First-principles data

When a Si vacancy near the SiO2/4H-SiC(11-20) interface (0.7 Å into 4H-SiC from interface 2, site bonded to 3 C + 1 O) is calculated with DFT (r2SCAN) (remark: one site in one model; the defect moves or rebonds away from this site; includes a wider rearrangement of the stack; not converged with the cell's size; the same calculation in HSE06 missed its lab check), the Fermi level above the 4H-SiC VBM at which charge states +2 and +1 have equal formation energy is 0.81 eV.
We ran DFT-PBEsol on t-Hf0.75Zr0.25O2:La (P42/nmc) with 12.5% La on the cation sublattice and 3.12% charge-compensating V_O on the O sublattice (fully relaxed, single Hf21Zr7La4O62 SQS) (remark: the same calculation in r2SCAN+rVV10 missed its lab check; the tetragonal cell is distorted, and is tetragonal only on average; nearer to cubic than to tetragonal) and found that its ΔE vs. Pca2_1 is -22.4 meV per formula unit.
We ran DFT (r2SCAN) on an In atom (bonded to 5 O; to 4 O without the defect; 3.74 Å from the defect) at an O vacancy with one H 3.3 Å away (charge -1; as H on metal; the missing O was bonded to 3 In and 1 Zn; the metals nearest to the vacant site are In at 1.8 Å, In at 1.9 Å, In at 2.0 Å, In at 3.4 Å and In at 3.5 Å) in amorphous In-Zn oxide (In:Zn = 2:1) (remark: not checked against measurements; a learned potential made the glass; metals trap two of the electrons, and in HSE06 such forms are almost never as stable as charge +1; without the cell's charged background, about 0.2 eV higher per unit of positive charge; with the core hole its sign may differ) and found that its initial-state In 1s core-level binding energy shift relative to the In average in the defect-free film is -0.14 eV and its initial-state In 1s core-level binding energy shift relative to the same atom in the defect-free structure is -0.49 eV.
When the In adatom on free-standing penta-PdSe2 monolayer is calculated with hybrid DFT (HSE06) (remark: such values missed their lab check), the donor level (+/0) above E_v is 1.27 eV, the donor level (+/0) below E_c is 0.94 eV, the defect level ε(+1/0) with respect to the vacuum level is -4.71 eV, the acceptor level (0/-) above E_v is 1.81 eV, the acceptor level (0/-) below E_c is 0.40 eV and the defect level ε(0/-1) with respect to the vacuum level is -4.17 eV.
We ran CCSD(T)//ωB97X-D3(BJ) on the unimolecular decomposition of TaCl5(OH2)(g) to TaCl4(OH2)(g) and Cl(g) (remark: not checked against measurements) and found that its ΔE_diss(0 K) is 3.66 eV.
We ran DFT-PBEsol on a single layer of NbOI2-type TiOCl2 (relaxed from a polar start) (remark: the same calculation in r2SCAN+rVV10 missed its lab check) and found that its polar displacement of the metal atoms along the metal–oxygen chains is 0.187 Å.
When B on Ga's site next to Ca on Ga's site in wurtzite GaN (P63mc) (charge -1, atom: Ca with 5 N at 2.22 to 2.89 Å, part of the defect) is calculated with PBEsol ΔSCF on r2SCAN geometries (remark: such values missed their lab check, which had only other elements), the Ca 2p core-level shift with respect to Ca_Ga in the -1 charge state is 0.38 eV.
When In_Ru in a-Ru72B28 (average over sites) is calculated with PBEsol on r2SCAN geometries (remark: not checked against measurements; a learned potential made the glass), the energy of substitution with In and Ru chemical potentials taken from the bulk elements is 0.77 eV.
When B on In's site next to interstitial H in zinc-blende InP (F-43m) (charge 0, spin 1/2, about C3v symmetry, nucleus: In with 4 P at 2.56 to 2.57 Å, 10.76 Å from the atom with the most spin, mean of 3 alike) is calculated with PBEsol on HSE06 geometries (remark: this charge is never the stable one), the Voronoi spin population of the atom is 0.002 electrons.
We ran r2SCAN on r2SCAN+rVV10 geometries on one triplet O2 molecule in amorphous MgAl2O4 (at one cell's bottleneck, centred 1.03 Å from the nearest atom of the undisturbed glass, closest contact O to Al 1.90 Å) (remark: not checked against measurements; a learned potential made the glass; bonds of the glass change; the search can miss sites where the gas takes an electron or reacts; for the intact gas, which may also react with the glass; the gas reacts beyond the saddle; the barrier is only a lower bound for its path; the gas is partly an ion, which semilocal DFT favours; some of the gas's spin passes to the glass; a lower path may be missing) and found that its gas permeation barrier, taken as the maximum insertion energy along the easiest path through the glass with respect to the free gas is 3.45 eV and its bottleneck energy of the easiest diffusion path through the glass, relative to the most stable site is 2.50 eV.
We ran RPBE on a single Pt adatom on TiN(111), with a full layer of NH in the places of the next N (remark: the same calculation in r2SCAN+rVV10 missed its lab check on metal adatoms; a lower site may have been missed; the adatom is metastable, as it's lower once it enters or rearranges the surface; it has partly or wholly broken a bond of the surface; an idealized termination) and found that its energy change on adsorbing an isolated atom on the surface (negative if bound) is -1.380 eV.
When a vanadium atom occupying a titanium lattice site in anatase TiO2 (I4_1/amd) (M_tot = 1 μ_B at q = +2, M_tot = 0 μ_B at q = +1) is calculated with DD-r2SCAN (remark: the same atoms are lower as another defect; from an extrapolated curve; such barriers missed their lab check, and real ones can be far lower), the Marcus barrier for electron capture in charge state +2 is 0.57 eV.